Calculated properties

[ωB97X-D3(BJ)] reactant complex of the protolysis reaction RuOF₄ + HN(CH₃)₂ → RuO(N(CH₃)₂)F₃ + HF in the gas phase, spin multiplicity 1: r(Ru–F) of the scissile bond = 1.88 Å, Mayer bond order of the Ru–F bond broken in the reaction = 0.75, r(H–N) of the scissile bond = 1.02 Å, Mayer bond order of the H–N bond broken in the reaction = 0.94, r(Ru–N) for the bond made in the reaction = 2.14 Å, Ru-N MBO (bond formed on reaction) = 0.59
[ωB97X-D3(BJ)] transition state for the gas-phase ligand-exchange reaction RuF₅ + SiCl₄ → RuClF₄ + SiCl₃F, spin quartet: length of the breaking Ru–F bond = 2.02 Å, Ru–F Mayer BO (bond being broken) = 0.37, length of the breaking Si–Cl bond = 2.39 Å, Si–Cl Mayer BO (bond being broken) = 0.57, interatomic distance R(Ru-Cl) of the incipient bond = 2.32 Å, Mayer bond order of the developing ruthenium–chlorine bond = 0.78
[ωB97X-D3(BJ)] product complex for the gas-phase ligand-exchange reaction RuOF₄ + Zn(C₂H₅)₂ → RuO(C₂H₅)F₃ + Zn(C₂H₅)F, spin multiplicity 1: r(Ru–F) of the scissile bond = 2.06 Å, Mayer bond order of the Ru–F bond broken in the reaction = 0.48, r(Zn–C) of the scissile bond = 4.17 Å, Mayer bond order of the Zn–C bond broken in the reaction = 0.00, r(Ru–C) for the bond made in the reaction = 2.09 Å, Ru-C MBO (bond formed on reaction) = 0.92